Calculated properties

Compound, Space group, Functional, Result
NiTeO3 (nickel tellurite), #62, r2SCAN, crystallographic density D_x 6.71 g/cm^3; energy of cohesion 4.18 eV/atom
RuSc2B6, #10, PBE, crystallographic density D_x 4.87 g/cm^3; E_hull (compound itself excluded from the hull) 88 meV per atom; energy of cohesion 6.50 eV/atom; DOS at E_F 0.32 per eV per atom